Relaxed structures from a DFT study of an O vacancy near the interface of HfO2 on In-terminated InP(001)

They can include metastable forms and reference structures, such as a clean host or a free molecule. Learned potentials proposed many of the starting structures, and made any amorphous part.

A periodic cell (H2Hf40In48O90P40), relaxed in r2SCAN:
220
Lattice="11.8136 0 0 0 11.8136 0 -0.8021 0.7051 27.9106" pbc="T T T"
H 9.432 10.493 0.027
O 1.328 1.644 0.205
In 9.13 5.614 0.179
In 11.679 8.831 0.232
In 5.273 9.274 0.244
In 8.696 0.159 0.592
In 11.506 3.111 0.743
In 2.719 0.146 1.134
P 7.149 4.508 1.498
P 10.029 7.512 1.641
P 4 7.558 1.631
P 1.298 4.835 1.656
P 6.905 10.546 1.785
P 4.3 1.926 1.85
P 1.03 10.371 1.978
P 9.984 1.671 2.129
In 5.619 6.058 2.999
In 8.449 9.004 3.124
In 2.615 3.334 3.233
In 11.534 6.083 3.213
In 5.57 0.213 3.343
In 2.628 8.921 3.338
In 8.407 3.199 3.353
In 11.475 0.134 3.475
P 7.021 7.502 4.62
P 1.226 1.703 4.721
P 4.179 4.706 4.686
P 9.989 4.658 4.722
P 9.923 10.406 4.736
P 7.027 1.662 4.831
P 1.115 7.522 4.799
P 4.063 10.509 4.755
In 11.469 3.13 6.177
In 5.535 3.177 6.232
In 2.659 6.085 6.224
In 8.491 6.093 6.205
In 5.576 8.994 6.165
In 11.446 9.016 6.246
In 8.533 11.949 6.232
In 2.606 0.184 6.252
P 1.132 4.612 7.648
P 10.026 1.618 7.68
P 4.07 1.693 7.698
P 7.028 4.618 7.719
P 9.977 7.534 7.698
P 4.098 7.571 7.71
P 1.111 10.512 7.709
P 7.058 10.451 7.668
In 8.528 3.096 9.146
In 5.579 11.978 9.076
In 2.572 3.166 9.169
In 5.533 6.076 9.22
In 11.481 6.074 9.163
In 2.573 9.012 9.197
In 8.527 8.996 9.193
In 11.476 11.977 9.233
P 7.033 1.6 10.593
P 10.017 4.569 10.606
P 4.094 10.547 10.557
P 1.118 1.716 10.667
P 3.972 4.66 10.699
P 1.119 7.512 10.699
P 7.059 7.521 10.672
P 10.051 10.404 10.69
In 5.456 3.064 11.999
In 5.54 9.061 12.023
In 8.508 11.885 12.042
In 2.686 12.072 12.039
In 8.551 5.993 12.118
In -0.273 3.26 12.195
In 2.468 6.047 12.344
In -0.353 8.896 12.289
P 9.958 1.657 13.419
P 6.959 4.494 13.442
P 1.299 10.53 13.473
P 4.06 1.709 13.639
P 4.066 7.702 13.57
P 7.015 10.459 13.556
P 9.973 7.327 13.726
P 0.993 4.633 13.925
In 11.355 11.856 14.662
In 8.279 2.864 14.839
In 5.583 6.099 14.786
In 8.392 8.874 14.975
In 5.719 12.117 14.957
In 2.946 9.415 15.086
O 10.157 10.195 15.167
In 2.677 3.184 15.344
O 3.941 5.102 15.656
In 11.104 5.982 15.701
O 9.501 4.28 15.843
O 7.168 1.459 15.932
O 7.069 7.166 15.867
O 4.468 10.659 16.026
H 2.071 9.048 16.515
O -0.391 7.948 16.714
O -0.188 11.823 16.737
Hf 10.706 9.866 17.033
O 1.067 5.695 17.141
O 8.588 9.041 17.146
Hf 3.3 5.355 17.5
O 5.037 1.187 17.727
O 6.993 3.616 17.663
Hf 8.926 4.109 17.728
O 10.325 5.734 17.844
Hf 7.183 7.412 17.834
O 6.809 11.244 17.799
O 9.162 2.074 17.865
O 3.014 7.317 17.854
O 0.269 2.727 18.002
Hf 4.829 10.9 17.952
Hf 7.119 1.522 18.126
Hf 3.334 2.013 18.245
Hf 0.963 7.59 18.221
O 4.361 3.811 18.269
O 5.362 6.273 18.255
O 5.824 8.788 18.302
O 9.758 11.141 18.309
Hf 10.966 1.084 18.356
O 0.57 9.571 18.354
O 2.898 11.806 18.408
Hf 0.149 4.527 18.74
O 7.827 5.621 18.877
Hf 8.116 10.184 19.023
O 2.107 4.854 19.178
Hf 5.978 4.552 19.398
O 8.526 7.976 19.373
O 9.98 4.135 19.521
Hf 4.266 7.735 19.452
O 3.999 9.827 19.546
O 0.449 11.899 19.614
Hf 1.868 10.445 19.692
O 6.321 2.612 19.831
Hf 9.558 6.328 19.938
O -0.201 6.883 19.858
O 7.741 12.297 19.886
O 2.153 8.224 19.976
O 3.104 2.479 20.143
O 10.411 1.511 20.484
O 4.174 5.652 20.469
O 6.811 9.833 20.624
O 9.503 10.143 20.606
O 0.341 4.104 20.743
O 5.015 12.14 20.683
Hf 2.335 4.329 21.158
Hf 10.954 11.495 21.249
Hf 6.783 1.429 21.396
Hf 10.261 3.31 21.426
O 6.506 5.012 21.438
O 4.86 8.032 21.403
O 0.544 9.915 21.355
Hf 4.996 10.261 21.446
O 2.84 11.11 21.498
O 9.32 5.242 21.655
Hf 0.993 7.813 21.723
Hf 3.399 1.277 21.773
O 8.265 2.769 22.018
Hf 8.217 9.917 22.125
O 1.987 2.702 22.295
Hf 5.034 6.143 22.317
O 1.833 5.996 22.35
O 5.028 2.126 22.526
O 8.202 8.001 22.508
O 6.726 11.427 22.6
O 0.44 12.286 22.607
O 9.678 11.234 22.838
O -0.468 7.738 22.944
O 3.935 4.545 23.04
O 2.302 8.773 22.985
Hf 7.888 4.639 23.125
O -0.589 3.391 23.188
Hf 1.63 10.707 23.265
O 4.634 10.218 23.426
O 2.738 0.774 23.751
O 6.532 6.068 23.83
Hf 0.763 2.091 23.895
O 4.036 6.81 24.119
O 6.59 3.299 24.318
O 9.107 5.971 24.275
O 8.042 9.872 24.277
O -0.052 10.043 24.308
Hf 4.639 3.024 24.407
Hf 2.229 5.686 24.402
O 9.001 3.471 24.547
Hf 8.054 7.768 24.486
Hf 6.258 10.927 24.616
O 10.846 0.929 24.737
O 2.207 3.606 24.671
O 0.19 5.916 24.801
O 5.999 8.471 24.762
Hf 3.746 8.82 24.776
Hf 9.886 10.825 24.812
O 5.224 0.934 24.925
Hf -0.106 8.062 24.909
O 2.469 10.385 25.12
Hf 10.427 4.707 25.198
O 7.972 12.088 25.23
O 1.972 7.619 25.281
O 9.803 8.59 25.392
Hf 7.862 2.194 25.6
Hf 5.502 6.563 25.7
O -0.059 3.249 25.82
Hf 3.406 12.107 25.776
O 1.44 1.235 25.909
O 4.981 4.627 25.936
O 4.853 10.457 26.099
O 3.723 2.401 26.394
O 7.358 6.871 26.372
Hf -0.605 1.22 26.63
O 4.19 7.792 26.642
Hf 1.855 3.286 26.663
O 2.242 5.245 26.672
O 10.664 11.098 26.761
O 9.439 2.085 26.949
O 9.795 5.074 27.128
O 0.206 8.214 27.064
O 6.745 2.28 27.28
In 2.009 7.181 27.503
O 3.133 11.598 27.741
In 5.124 3.487 27.807

A periodic cell (H2Hf40In48O90P40, charge +1, net moment 1 μB), relaxed in r2SCAN:
220
Lattice="11.8136 0 0 0 11.8136 0 -0.8021 0.7051 27.9106" pbc="T T T"
O 1.328 1.644 0.204
In 9.134 5.62 0.183
In 11.673 8.839 0.248
In 5.279 9.252 0.237
In 8.669 0.15 0.6
In 11.492 3.097 0.736
In 2.725 0.14 1.13
P 7.15 4.511 1.494
P 1.284 4.828 1.648
P 10.023 7.516 1.647
P 3.998 7.555 1.637
P 4.299 1.927 1.844
P 6.894 10.533 1.792
P 1.032 10.375 1.982
P 9.973 1.66 2.125
In 5.618 6.054 2.997
In 8.445 9.003 3.131
In 2.613 3.335 3.223
In 11.532 6.085 3.21
In 5.564 0.214 3.34
In 8.405 3.198 3.349
In 2.627 8.921 3.339
In 11.471 0.135 3.473
P 7.017 7.499 4.622
P 1.223 1.707 4.715
P 4.175 4.704 4.683
P 9.987 4.658 4.717
P 9.921 10.407 4.737
P 7.024 1.663 4.827
P 1.113 7.521 4.797
P 4.06 10.511 4.756
In 2.603 0.19 6.242
In 11.467 3.131 6.167
In 5.531 3.177 6.223
In 2.659 6.088 6.216
In 8.491 6.094 6.196
In 5.576 8.997 6.159
In 11.444 9.015 6.24
In 8.529 11.95 6.224
P 1.131 4.615 7.642
P 10.023 1.62 7.674
P 4.07 1.693 7.695
P 7.025 4.62 7.711
P 9.972 7.537 7.696
P 4.098 7.574 7.706
P 1.108 10.518 7.7
P 7.057 10.453 7.666
In 8.526 3.1 9.127
In 11.477 6.074 9.148
In 5.579 11.979 9.068
In 2.574 3.172 9.152
In 5.541 6.085 9.207
In 2.578 9.027 9.176
In 8.524 9 9.189
In 11.467 11.973 9.219
P 7.041 1.598 10.587
P 1.114 1.72 10.647
P 10.004 4.578 10.598
P 4.101 10.548 10.559
P 3.98 4.663 10.689
P 1.107 7.537 10.675
P 7.058 7.526 10.676
P 10.046 10.409 10.692
In 5.493 3.087 11.973
In 5.543 9.063 12.029
In 8.511 11.892 12.046
In 2.658 12.06 12.008
In 8.55 6.003 12.119
In -0.299 3.24 12.154
In 2.49 6.102 12.28
In 11.455 8.902 12.285
P 9.963 1.656 13.439
P 6.966 4.499 13.459
P 1.298 10.532 13.465
P 4.111 1.664 13.604
P 4.067 7.71 13.589
P 7.024 10.458 13.564
P 9.974 7.329 13.734
P 0.934 4.716 13.844
In 11.361 11.844 14.67
In 5.601 6.118 14.793
In 8.287 2.868 14.855
In 2.756 3.347 14.97
In 8.4 8.879 14.991
In 5.739 12.081 14.999
In 2.93 9.424 15.097
O 10.177 10.18 15.188
O 3.909 5.083 15.63
In 11.072 6.003 15.734
O 7.145 1.481 15.943
O 9.515 4.286 15.866
O 7.081 7.168 15.882
O 4.441 10.676 16.045
H 2.02 9.087 16.503
O -0.398 7.927 16.749
O -0.162 11.82 16.746
O 1.078 5.641 17.118
Hf 10.719 9.861 17.057
O 8.582 9.058 17.161
Hf 3.285 5.4 17.497
O 6.969 3.623 17.664
Hf 8.91 4.111 17.745
O 4.951 1.215 17.76
O 9.186 2.084 17.846
O 2.999 7.358 17.838
O 6.77 11.263 17.786
O 10.351 5.715 17.874
Hf 7.189 7.415 17.856
Hf 4.787 10.943 17.976
Hf 7.064 1.542 18.119
O 0.619 2.609 18.093
O 4.246 3.793 18.223
O 5.328 6.252 18.224
Hf 3.169 2.007 18.283
Hf 0.947 7.553 18.266
O 5.827 8.769 18.33
O 9.77 11.166 18.303
Hf 10.995 1.077 18.365
O 0.574 9.533 18.374
O 2.848 11.799 18.433
Hf 0.199 4.456 18.74
O 7.816 5.611 18.894
Hf 8.104 10.221 19.02
O 2.087 5.012 19.226
Hf 5.936 4.551 19.406
O 8.545 7.969 19.375
O 10.031 4.068 19.49
Hf 4.261 7.739 19.454
O 3.986 9.824 19.547
O 0.431 11.855 19.615
Hf 1.859 10.41 19.726
O 6.278 2.62 19.83
O 7.722 0.504 19.856
Hf 9.571 6.325 19.934
O -0.215 6.903 19.906
O 2.156 8.202 19.999
O 3.099 2.477 20.151
O 10.425 1.498 20.472
O 4.201 5.629 20.467
O 6.813 9.84 20.617
O 9.49 10.164 20.594
O 0.368 4.078 20.733
O 5.004 12.13 20.678
Hf 2.357 4.358 21.2
Hf 10.956 11.488 21.264
Hf 6.771 1.432 21.395
Hf 10.268 3.294 21.427
O 6.515 5.007 21.427
O 4.861 8.025 21.396
O 0.538 9.9 21.372
Hf 4.998 10.257 21.451
O 2.84 11.096 21.514
O 9.334 5.215 21.629
Hf 0.977 7.803 21.75
Hf 3.395 1.266 21.793
O 8.269 2.754 22.002
Hf 8.217 9.913 22.125
O 2.005 2.707 22.304
Hf 5.053 6.142 22.329
O 1.822 5.989 22.373
O 5.029 2.119 22.523
O 8.203 7.998 22.502
O 6.73 11.434 22.59
O 0.453 12.284 22.607
O 9.684 11.217 22.845
O 3.943 4.542 23.017
O -0.477 7.735 22.972
O 2.297 8.765 23.005
Hf 7.896 4.629 23.122
O -0.573 3.381 23.174
Hf 1.63 10.699 23.287
O 4.648 10.211 23.429
O 2.744 0.77 23.758
O 6.539 6.053 23.826
Hf 0.773 2.09 23.902
O 4.036 6.801 24.128
O 6.601 3.293 24.309
O 9.114 5.964 24.26
O 8.034 9.869 24.276
O -0.047 10.044 24.327
Hf 4.646 3.026 24.413
Hf 2.23 5.689 24.44
O 9.016 3.466 24.531
Hf 8.059 7.763 24.483
Hf 6.263 10.943 24.615
O 10.856 0.922 24.737
O 2.226 3.606 24.677
O 0.193 5.921 24.822
O 6.001 8.444 24.753
Hf 3.757 8.813 24.788
Hf 9.88 10.821 24.823
O 5.229 0.94 24.922
Hf -0.102 8.068 24.936
O 2.483 10.383 25.13
Hf 10.428 4.709 25.207
O 7.984 12.094 25.22
O 1.98 7.622 25.314
O 9.799 8.594 25.395
Hf 7.879 2.198 25.602
Hf 5.511 6.562 25.71
O -0.046 3.247 25.806
Hf 3.416 12.106 25.788
O 1.449 1.231 25.917
O 4.983 4.619 25.923
O 4.871 10.457 26.096
O 3.731 2.397 26.399
O 7.372 6.861 26.366
Hf -0.601 1.218 26.63
Hf 1.861 3.279 26.671
O 2.248 5.242 26.678
O 4.214 7.799 26.654
O 10.655 11.1 26.77
O 9.456 2.108 26.944
O 9.793 5.077 27.126
O 0.191 8.211 27.082
O 6.749 2.28 27.274
In 1.984 7.168 27.535
O 3.146 11.589 27.746
In 5.13 3.488 27.807
H 8.597 11.213 27.891

A periodic cell (H2Hf40In48O90P40, charge +1, net moment 1 μB), relaxed in r2SCAN:
220
Lattice="11.8136 0 0 0 11.8136 0 -0.8021 0.7051 27.9106" pbc="T T T"
O 1.263 1.681 0.243
In 9.113 5.643 0.196
In 11.65 8.839 0.236
In 5.284 9.21 0.231
In 8.6 0.139 0.569
In 11.463 3.128 0.785
In 2.697 0.141 1.116
P 7.135 4.523 1.499
P 3.975 7.547 1.64
P 1.263 4.853 1.665
P 10.005 7.534 1.653
P 4.262 1.931 1.843
P 6.868 10.518 1.802
P 1.008 10.376 1.965
P 9.932 1.635 2.094
In 5.596 6.052 2.999
In 8.429 9.01 3.143
In 2.588 3.342 3.227
In 11.51 6.104 3.223
In 5.537 0.212 3.335
In 8.39 3.187 3.336
In 2.608 8.925 3.327
In 11.446 0.136 3.455
P 7 7.495 4.613
P 1.201 1.703 4.696
P 9.97 4.65 4.701
P 4.161 4.701 4.679
P 9.912 10.41 4.732
P 4.04 10.507 4.745
P 7.008 1.659 4.811
P 1.104 7.532 4.795
In 5.564 8.995 6.146
In 2.586 0.19 6.224
In 11.453 3.128 6.153
In 5.526 3.175 6.21
In 2.65 6.091 6.207
In 8.474 6.085 6.181
In 11.438 9.024 6.235
In 8.518 11.955 6.213
P 1.124 4.608 7.617
P 7.052 10.448 7.643
P 10.018 1.617 7.66
P 4.072 1.678 7.665
P 7.017 4.614 7.7
P 9.964 7.531 7.663
P 4.094 7.573 7.692
P 1.102 10.523 7.69
In 5.578 11.97 9.048
In 8.521 3.095 9.113
In 2.581 3.159 9.11
In 11.468 6.072 9.113
In 5.537 6.083 9.194
In 2.58 9.032 9.158
In 8.529 8.999 9.157
In 11.464 11.976 9.212
P 4.112 10.538 10.543
P 7.048 1.579 10.565
P 1.148 1.707 10.617
P 10.006 4.578 10.567
P 1.099 7.537 10.628
P 7.068 7.53 10.642
P 3.974 4.645 10.651
P 10.046 10.397 10.671
In 5.475 3.054 11.932
In 5.575 9.067 12.013
In 8.503 11.864 12.035
In 2.681 12.047 12.003
In -0.247 3.263 12.091
In 8.559 6.015 12.084
In 2.472 6.087 12.221
In -0.352 8.889 12.255
P 10.055 1.627 13.333
P 6.956 4.493 13.376
P 1.319 10.499 13.447
P 4.069 7.67 13.499
P 4.082 1.694 13.597
P 7.008 10.476 13.582
P 9.987 7.323 13.715
P 0.926 4.745 13.806
In -0.413 11.838 14.646
In 8.402 2.904 14.662
In 5.552 6.069 14.722
In 2.677 3.327 15.023
In 8.422 8.879 14.955
In 2.957 9.349 15.039
In 5.699 12.149 14.998
O 10.195 10.186 15.181
O 7.362 1.422 15.727
O 3.949 5.026 15.665
In 11.111 5.998 15.72
O 9.416 4.341 15.82
O 7.028 7.138 15.798
O 4.511 10.531 15.981
H 2.08 8.902 16.441
O -0.324 7.91 16.742
O -0.064 11.751 16.716
Hf 10.81 9.834 17.018
O 1.142 5.659 17.13
O 8.697 8.857 17.127
O 5.384 0.974 17.508
Hf 3.34 5.291 17.547
O 9.392 1.983 17.627
Hf 9.001 3.998 17.725
O 7.011 10.989 17.739
Hf 7.493 1.206 17.834
O 10.397 5.649 17.821
Hf 7.208 7.296 17.751
O 0.242 2.761 17.896
O 3.1 7.275 17.863
Hf 4.978 10.732 17.876
O 7.134 3.264 18.073
O 5.392 6.177 18.236
Hf 1.06 7.561 18.234
Hf 11.141 1.051 18.305
O 4.392 3.729 18.268
O 5.883 8.677 18.291
O 0.703 9.557 18.33
O 9.773 11.097 18.257
O 3.198 11.811 18.527
Hf 0.219 4.498 18.73
O 7.878 5.543 18.753
Hf 4.257 1.808 18.994
Hf 8.237 9.927 18.999
O 2.139 4.944 19.239
Hf 6.044 4.563 19.442
O 8.524 7.87 19.385
O 10.016 4.085 19.501
Hf 4.313 7.683 19.493
O 4.098 9.773 19.549
O 0.561 11.882 19.607
Hf 1.994 10.457 19.675
O 7.613 0.807 19.828
O -0.177 6.879 19.845
Hf 9.627 6.252 19.9
O 2.224 8.198 19.993
O 5.702 2.755 20.192
O 2.905 2.478 20.273
O 10.456 1.473 20.427
O 4.225 5.709 20.493
O 6.845 9.931 20.55
O 9.527 10.133 20.589
O 4.908 12.244 20.578
O 0.353 4.073 20.745
Hf 2.334 4.33 21.209
Hf 11.016 11.479 21.229
O 0.588 9.903 21.341
Hf 6.715 1.526 21.436
Hf 10.284 3.263 21.41
O 6.583 5.125 21.42
O 4.912 8.086 21.449
Hf 5.005 10.296 21.43
O 2.881 11.076 21.54
O 9.38 5.232 21.628
Hf 1.014 7.819 21.733
Hf 3.222 1.282 21.92
O 8.24 2.814 21.959
Hf 8.209 9.981 22.116
O 1.935 2.765 22.44
O 1.824 6.002 22.393
Hf 5.06 6.178 22.353
O 8.175 8.071 22.495
O 6.673 11.489 22.536
O 4.883 2.03 22.635
O 0.477 12.294 22.584
O 9.714 11.234 22.814
O -0.451 7.753 22.95
O 3.959 4.553 23.029
O 2.312 8.766 23.016
Hf 7.92 4.686 23.114
O -0.632 3.347 23.186
Hf 1.608 10.678 23.314
O 4.656 10.233 23.421
O 6.553 6.077 23.846
O 2.639 0.748 23.853
Hf 0.719 2.1 23.975
O 6.574 3.303 24.246
O 4.036 6.803 24.154
O 9.128 6.014 24.263
O 8.002 9.925 24.257
O -0.058 10.053 24.334
Hf 4.615 3.052 24.448
Hf 2.218 5.698 24.445
O 8.98 3.514 24.54
Hf 8.036 7.808 24.472
Hf 6.227 10.993 24.612
O 2.22 3.622 24.738
O 10.877 0.913 24.761
O 0.175 5.921 24.833
O 5.989 8.452 24.752
Hf 3.764 8.823 24.786
Hf 9.865 10.845 24.813
Hf -0.126 8.06 24.921
O 5.2 0.96 24.981
O 7.971 12.162 25.131
Hf 10.404 4.727 25.238
O 2.482 10.371 25.157
O 1.965 7.626 25.317
O 9.779 8.639 25.365
Hf 7.832 2.238 25.589
Hf 5.514 6.58 25.732
O -0.064 3.251 25.813
Hf 3.389 12.109 25.844
O 1.43 1.234 26.036
O 5.001 4.636 25.95
O 4.875 10.466 26.098
O 3.709 2.417 26.441
O 7.375 6.902 26.374
Hf -0.642 1.235 26.678
Hf 1.841 3.299 26.724
O 2.238 5.26 26.715
O 4.217 7.83 26.667
O 10.596 11.115 26.781
O 9.417 2.128 26.912
O 9.775 5.096 27.148
O 0.155 8.209 27.067
O 6.711 2.298 27.269
In 1.955 7.185 27.538
H 8.429 11.23 27.713
In 5.107 3.508 27.832
O 3.153 11.563 27.785

A periodic cell (H2Hf40In48O90P40, charge +2), relaxed in HSE06:
220
Lattice="11.8136 0 0 0 11.8136 0 -0.8021 0.7051 27.9106" pbc="T T T"
O 1.273 1.702 0.241
In 9.089 5.668 0.234
In 11.686 8.86 0.256
In 5.301 9.307 0.288
In 8.609 0.171 0.597
In 11.5 3.159 0.845
In 2.701 0.177 1.146
P 7.137 4.518 1.529
P 4.01 7.577 1.63
P 1.301 4.87 1.702
P 10.034 7.549 1.668
P 4.284 1.939 1.878
P 6.903 10.552 1.853
P 1.029 10.395 1.99
P 9.959 1.652 2.111
In 5.609 6.067 3.002
In 11.529 6.115 3.236
In 8.46 9.011 3.157
In 2.613 3.353 3.254
In 2.635 8.935 3.325
In 5.553 0.233 3.37
In 8.412 3.196 3.35
In 11.458 0.145 3.471
P 7.016 7.504 4.617
P 1.215 1.711 4.707
P 4.182 4.719 4.693
P 9.99 4.66 4.712
P 9.928 10.421 4.748
P 7.031 1.675 4.831
P 1.127 7.547 4.797
P 4.057 10.512 4.756
In 5.582 9 6.143
In 2.6 0.197 6.219
In 11.468 3.135 6.152
In 5.544 3.189 6.211
In 2.663 6.103 6.205
In 8.488 6.095 6.174
In 11.457 9.03 6.23
In 8.53 11.96 6.219
P 1.136 4.618 7.616
P 7.065 10.449 7.646
P 10.032 1.624 7.66
P 4.089 1.683 7.66
P 7.034 4.626 7.699
P 9.974 7.542 7.657
P 4.112 7.578 7.692
P 1.116 10.532 7.684
In 5.583 11.966 9.033
In 8.535 3.104 9.093
In 2.595 3.164 9.085
In 11.466 6.072 9.09
In 2.602 9.05 9.13
In 5.56 6.094 9.181
In 8.54 9 9.152
In 11.464 11.967 9.193
P 7.072 1.568 10.537
P 4.128 10.534 10.545
P 1.156 1.707 10.585
P 3.992 4.643 10.635
P 10.004 4.588 10.559
P 7.082 7.533 10.645
P 1.083 7.575 10.587
P 10.053 10.398 10.67
In 5.528 3.053 11.874
In -0.264 3.232 12.036
In 5.589 9.061 12.012
In 8.513 11.865 12.024
In 2.647 12.021 11.957
In 8.558 6.012 12.085
In 2.487 6.159 12.117
In -0.348 8.895 12.252
P 10.057 1.626 13.33
P 6.951 4.481 13.372
P 1.319 10.506 13.447
P 4.135 1.634 13.548
P 4.07 7.663 13.495
P 7.019 10.476 13.575
P 0.893 4.801 13.713
P 9.997 7.313 13.72
In 2.893 3.583 14.425
In 11.385 11.828 14.645
In 8.401 2.895 14.663
In 5.564 6.074 14.713
In 8.441 8.89 14.96
In 2.97 9.364 15.027
In 5.737 12.124 15.041
O 10.205 10.173 15.185
O 3.915 4.941 15.649
O 7.359 1.433 15.735
O 9.395 4.327 15.815
In 11.074 6.035 15.761
O 7.007 7.119 15.792
O 4.516 10.541 15.98
H 2.086 8.886 16.407
O -0.076 11.761 16.708
O -0.329 7.913 16.762
Hf 10.833 9.85 17.028
O 1.144 5.644 17.114
O 8.666 8.848 17.114
O 5.379 0.966 17.514
O 9.382 1.981 17.641
Hf 3.344 5.297 17.568
Hf 8.986 3.995 17.722
Hf 7.202 7.299 17.743
O 10.391 5.631 17.799
O 7.004 10.989 17.762
Hf 7.481 1.212 17.862
O 0.255 2.752 17.89
O 3.095 7.274 17.863
Hf 4.973 10.726 17.89
O 7.125 3.266 18.079
O 4.361 3.705 18.25
O 5.371 6.158 18.213
Hf 1.059 7.556 18.245
Hf 11.135 1.057 18.318
O 5.868 8.664 18.294
O 0.732 9.553 18.315
O 9.78 11.076 18.26
O 3.207 11.806 18.536
Hf 0.217 4.493 18.724
O 7.869 5.548 18.747
Hf 4.262 1.796 19.017
Hf 8.235 9.918 19.016
O 2.143 4.943 19.226
O 8.522 7.866 19.374
O 10.015 4.096 19.489
Hf 6.03 4.567 19.455
Hf 4.307 7.684 19.503
O 4.095 9.77 19.56
O 0.549 11.863 19.604
Hf 1.993 10.454 19.691
O 7.598 0.823 19.838
O -0.187 6.854 19.821
Hf 9.618 6.243 19.902
O 2.217 8.19 19.994
O 5.695 2.759 20.196
O 2.909 2.47 20.285
O 10.457 1.46 20.417
O 4.24 5.708 20.478
O 6.844 9.928 20.563
O 9.512 10.139 20.6
O 4.908 12.244 20.597
O 0.354 4.062 20.727
Hf 2.322 4.315 21.214
Hf 11.015 11.468 21.238
O 0.594 9.9 21.341
Hf 10.27 3.253 21.401
O 6.584 5.127 21.419
O 4.906 8.08 21.447
Hf 5.005 10.288 21.449
Hf 6.7 1.533 21.457
O 9.378 5.228 21.626
O 2.886 11.076 21.552
Hf 1.036 7.822 21.759
Hf 3.225 1.279 21.939
O 8.237 2.816 21.968
Hf 8.203 9.984 22.14
O 1.936 2.76 22.444
O 1.828 5.991 22.393
Hf 5.06 6.167 22.361
O 8.167 8.081 22.527
O 6.671 11.492 22.546
O 4.888 2.024 22.649
O 0.477 12.28 22.587
O 9.721 11.211 22.829
O 3.975 4.539 23.018
O -0.42 7.76 22.973
O 2.328 8.773 23.015
O -0.642 3.291 23.145
Hf 7.927 4.686 23.13
Hf 1.605 10.675 23.33
O 4.677 10.219 23.439
O 6.547 6.067 23.85
O 2.627 0.743 23.859
Hf 0.706 2.093 23.972
O 4.027 6.787 24.156
O 6.584 3.296 24.256
O 9.117 6.02 24.29
O 7.984 9.933 24.281
O -0.056 10.056 24.359
Hf 4.622 3.062 24.461
Hf 2.192 5.71 24.46
Hf 8.025 7.814 24.498
O 8.987 3.538 24.565
Hf 6.218 11.013 24.635
O 2.214 3.636 24.733
O 10.873 0.906 24.776
O 5.977 8.427 24.78
Hf 3.769 8.812 24.803
Hf 9.862 10.85 24.835
O 0.149 5.929 24.867
Hf -0.134 8.07 24.949
O 5.176 0.965 24.995
O 7.961 12.172 25.143
O 2.496 10.372 25.16
Hf 10.375 4.757 25.316
O 1.953 7.635 25.303
O 9.771 8.652 25.378
Hf 7.842 2.246 25.607
Hf 5.506 6.564 25.74
O -0.076 3.26 25.799
Hf 3.372 12.117 25.855
O 1.421 1.252 26.032
O 5.009 4.617 25.973
O 4.878 10.47 26.133
O 7.365 6.892 26.398
O 3.696 2.429 26.454
Hf -0.646 1.253 26.686
Hf 1.833 3.312 26.708
O 2.221 5.278 26.71
O 4.184 7.783 26.655
O 10.591 11.128 26.805
O 9.42 2.148 26.92
O 0.184 8.229 27.09
O 9.771 5.117 27.221
O 6.715 2.301 27.285
In 1.997 7.21 27.526
H 8.429 11.271 27.729
In 5.113 3.499 27.85
O 3.14 11.6 27.804
